{"formula": "Cu₆Au₃Be₂Zn₄", "sg": "No. 139", "xc": "r²SCAN", "net magnetic moment μ [μB/atom]": 0.00}
{"formula": "Bi₂CrGeO₈", "sg": "No. 11", "xc": "r²SCAN", "net magnetic moment μ [μB/atom]": 0.00}
{"formula": "Ba₂BiInS₅", "sg": "No. 62", "xc": "r²SCAN+rVV10", "net magnetic moment μ [μB/atom]": 0.00}
{"formula": "TiNbC", "sg": "P3m1", "xc": "r²SCAN", "remark": "the magnetic order is undecided", "net magnetic moment μ [μB/atom]": 0.23}
{"formula": "Li₅Ta₆Se₁₂", "sg": "No. 162", "xc": "r²SCAN", "net magnetic moment μ [μB/atom]": 0.00}
{"formula": "Ga23ReB8N32", "sg": "P1", "xc": "HSE06", "remark": "the magnetic order is undecided", "net magnetic moment μ [μB/atom]": 0.03}
{"formula": "RhNbO4", "sg": "Cmmm", "xc": "r²SCAN", "net magnetic moment μ [μB/atom]": 0.00}
{"formula": "ScMoO₃", "sg": "No. 148", "xc": "r²SCAN+U", "net magnetic moment μ [μB/atom]": 0.00}